Simulation summary

We ran rev-vdW-DF2 on the band of the Si-O stretch of O bonded to C and Si (mixed with the C-C stretch of CH3 bonded to C; one mode per cell) at the reacting site after the step O-H* + SiMe3(OEt) → O-SiMe2(OEt)* + CH4 on OH-terminated amorphous SiO<sub>2</sub> (4.1 OH nm⁻²) (1.5 nm² cell) (remark: such values missed their lab check in r2SCAN+rVV10; one small patch, and a learned potential made the glass; the product may have lower forms) and found that its band position (harmonic approximation) is 915 cm-1.